DFT results

Zn7Se2S4Te in Cm, #8 by DFT (PBEsol) => longitudinal sound speed in the polycrystalline material 4.760 km s⁻¹, vt (polycrystal) 2.522 km s⁻¹, θD from the mean sound velocity 303.2 K